hexagonal Al₃PdAg₂Zr₃ [P-62m], on the lattice of Zr3Rh2PdAl3
functional: DFT (PBEsol)
mean distance to the nearest neighbour: 2.656 Å
mean distance from the Ag site to its 9 nearest neighbours: 2.764 Å

CsZnP [P63/mmc]
functional: DFT (PBEsol)
hole mass (harmonic mean over directions): 0.191 m_e
shear modulus (Hill average): 26.42 GPa
Young's modulus (Hill average): 64.67 GPa
elastic constant C11: 100.8 GPa
elastic constant C12: 29.61 GPa

Cd2Zn3Se3Te2 [R3m], -1% biaxial strain in the (11-20) plane
functional: DFT (PBEsol)
lowest optical phonon at the zone centre (negative if imaginary): 23.79 cm⁻¹

Pb3SSe2 [P-3m1]
functional: r2SCAN meta-GGA
remark: doubtful
mean electron mass: 0.15 m_e

Rh3In [I4/mmm]
functional: r2SCAN meta-GGA
resistivity times mean free path, ρλ (in the basal plane): 21.59 10⁻¹⁶ Ω m²
resistivity times mean free path, ρλ (along c): 21.54 10⁻¹⁶ Ω m²

orthorhombic AlGa₃P₃As [Amm2]
functional: SevenNet-0 (machine-learned potential)
volume: 21.5 Å³/atom

trigonal AlK₂O₂F [P-3m1], on the lattice of K2RhO2F
functional: PET-OMat-S (machine-learned potential)
lowest optical phonon at the zone centre (negative if imaginary): 55.57 cm⁻¹

rhombohedral Pb₄SSe₂Te [R3m], +1.5% biaxial strain in the (11-20) plane
functional: GFN1-xTB (tight binding)
volume: 26.7 Å³/atom

K2RuO2F [P-3m1]
functional: DFT (PBEsol)
transverse speed of sound in a polycrystal: 3.143 km/s
elastic Debye temperature: 435.5 K

In3TePS [P3m1]
functional: TM
volume: 23.4 Å³/atom

tetragonal AlMg₂NaS₄ [I-42m]
functional: HSE06 hybrid DFT
volume: 22.8 Å³/atom

Hf3ZrB4 [Cm]
functional: r2SCAN+SOC
computed band gap: 0.00 eV

tetragonal Li₂NaKSe₂ [P4mm]
functional: DFT (PBEsol)
energy of formation: -1.18 eV/atom

tetragonal Ga₂AgSc₃ [P4/mmm]
functional: HSE06 hybrid DFT
lowest optical phonon at the zone centre (negative if imaginary): 84.50 cm⁻¹

cubic germane (GeH₄) [I-43m]
functional: DFT-LDA
volume: 11.9 Å³/atom

trigonal AgRh [P-3m1], on the lattice of RhPd
functional: rSCAN
density of states within about 0.2 eV of the Fermi level: 1.014 states/eV per atom
mean Fermi velocity: 3.644 10⁵ m/s

orthorhombic Rh₃Ru [Cmmm]
functional: DFT (PBEsol)
phonon-limited resistivity at 300 K: 6.7 μΩ cm

rhombohedral cadmium metastannate (CdSnO₃) [R3c]
functional: TM
hole mass (harmonic mean over directions): 2.309 m_e

rhombohedral CuKCl₂ [R-3m]
functional: DFT (PBEsol)
computed band gap: 3.12 eV

Ta10SiGe [C2/m]
functional: DFT-LDA
computed band gap: 0.00 eV

rhombohedral rubidium hexafluororuthenate(V) (RbRuF₆) [R-3m]
functional: HSE06 hybrid DFT
lattice constant a: 7.849 Å
lattice constant c: 7.813 Å
density: 3.591 g/cm³
mean distance to the nearest neighbour: 2.003 Å

trigonal PbCd₃STe₃ [P3m1]
functional: HSE06 hybrid DFT
energy of formation: -0.51 eV/atom

trigonal Sn₂ZrS₄Se₂ [P3m1], at 3 GPa
functional: B1WC
computed band gap: 1.25 eV

gamma-germanium selenide
functional: PET-OMat-S (machine-learned potential)
remark: doubtful: it includes the strain energy of another functional's geometry
energy of formation: -0.24 eV/atom
experimental value: GeSe (Pnma): formation enthalpy = -50.3 kJ/mol (298.15 K)